{"compound": "4-layer GaS with AbbA BccB CaaC BccB stacking", "system": "stacking written from the bottom layer up, anion sites capitalized", "method": "rev-vdW-DF2 with spin-orbit coupling", "remark": "not checked against measurements", "share of the CBM partial charge density in layer 1 from the bottom [%]": 21, "share of the CBM partial charge density in layer 2 from the bottom [%]": 31, "share of the CBM partial charge density in layer 3 from the bottom [%]": 29, "share of the CBM partial charge density in layer 4 from the bottom [%]": 18}